formula	case	theory	electronic density of states near the Fermi level (within about 0.2 eV) [states/eV per atom]	E(ε) − E(0) [meV/atom]	avg. in-plane stress (+ = tension) [GPa]
B2 iron monosilicide	(001) in-plane biaxial strain of +1%	LDA	0.378	3.515	5.488